First-principles data

Calculations on a surface W atom (bonded to 10 W, and to N, C and Mo of the adsorbate; 0.1 Å above the adsorbate-free surface's top heavy atom) beside reacted Mo(NMe2)4 (split into C8H22MoN4 (on W) and 2 × H (on W)) on adsorbate-free W (110) facet (adsorption density 0.88 nm⁻²) with r2SCAN on r2SCAN+rVV10 geometries (remark: other products may be lower) yield a W Bader charge (ground state) of 0.35 e and a Bader charge of W with the core hole (hole charge included) of -0.24 e.